DFT results

With PBE, we obtain for trimolybdenum phosphide in I$\bar{4}$2m, #121 (-0.75% uniaxial strain along [001]) an electronic density of states near the Fermi level (within about 0.4 eV) of 0.666 states/eV per atom.